Computed values

When a C atom (in C2F3O2; bonded to 2 O and C) of the adsorbed product of the step OH* + CF3COOH → O2CCF3* + H2O on hydroxyl-terminated α-Al2O3(0001) at a bridging OH coverage of 15.3 nm⁻² (coverage 0.73 per nm²) is calculated with PBEsol ΔSCF on r2SCAN+rVV10 geometries (remark: its lab check passed, but had no case like this; the product may have lower forms; less sure, as electrons probably drifted into a level that the hole pulls down), the C 1s binding energy (referenced to the vacuum level of the adsorbate-free surface, calibrated to one measured line) is 293.16 eV.